{"formula": "Li₃SbO₄ (lithium orthoantimonate)", "sg": "No. 13", "xc": "hybrid DFT (HSE06)", "calculated band gap [eV]": 5.15}
{"formula": "Na₂PtSe₂", "sg": "No. 12", "xc": "hybrid DFT (HSE06)", "calculated band gap [eV]": 1.65}
{"formula": "NaCuTeF", "sg": "No. 129", "xc": "DFT (r2SCAN)", "calculated band gap [eV]": 0.00}
{"formula": "MnO", "sg": "Fm-3m", "xc": "r2SCAN+U", "calculated band gap [eV]": 1.06, "measured": "MnO (manganosite, Fm-3m): band gap = 3.6 eV"}
{"formula": "CsK(ClO₄)₂", "sg": "No. 119", "xc": "hybrid DFT (HSE06)", "calculated band gap [eV]": 7.48}
{"formula": "Mg₇Al₂O₁₀", "sg": "No. 2", "xc": "r2SCANh", "calculated band gap [eV]": 6.51}
{"formula": "Cs₂InGaBr₆", "sg": "No. 225", "xc": "an optimally tuned hybrid with spin-orbit coupling", "calculated band gap [eV]": 2.13}
{"formula": "NbNCl", "sg": "No. 59", "xc": "HSE06+D3", "calculated band gap [eV]": 0.00}
{"formula": "BeTe (beryllium telluride)", "sg": "No. 216", "xc": "hybrid DFT (HSE06)", "calculated band gap [eV]": 2.66, "measured": "band gap = 2.8 eV"}
{"formula": "CuRe₂O₈ (copper(II) perrhenate)", "sg": "No. 12", "xc": "hybrid DFT (HSE06)", "calculated band gap [eV]": 4.10}
{"formula": "LiBeAs", "sg": "P63/mmc", "xc": "r2SCAN+rVV10", "calculated band gap [eV]": 1.69}
{"formula": "La₂NiPtO₆", "sg": "No. 148", "xc": "r2SCAN+U", "calculated band gap [eV]": 2.27}